Simulation summary

crystal & space group & case & functional & largest spin moment on one atom [μB] \\
\hline
cadmium manganese selenide (Cd4MnSe5) & R3m & under 4 GPa & r²SCAN & 4.384 \\